| Compound | System | Method | Remark | Result |
|---|---|---|---|---|
| third transition state in the aqueous cleavage of the Si-N bond of Si(OSiH3)(NH2)2-NHSiH3 (a cluster model of silicon oxynitride) by water (helped by H3PO4) | 3 further explicit waters, etchant at 1 mol/L, associative path; at this point: Si-O forms | B3LYP-D4/C-PCM | - | internuclear distance of the scissile Si–N bond to the leaving group 1.751 Å; unsigned wavenumber of the imaginary mode 119 cm-1; interatomic distance r(Si-O) for the developing bond 2.657 Å; attack angle relative to the bond to the leaving group 77 ° |
| amorphous InGaZnO4 of low density (4.75 g/cm³) | O atom (bonded to 2 In and 1 Ga; 3.16 Å from the defect) at an O vacancy (charge +2; the missing O was bonded to 3 In and 1 Ga; nearest metals In at 2.0 Å, Ga at 2.2 Å, In at 2.4 Å, In at 2.8 Å and Zn at 3.5 Å) | HSE06 on r²SCAN geometries | such values missed their lab check; a learned potential made the glass | ¹⁷O C_Q 4.72 MHz |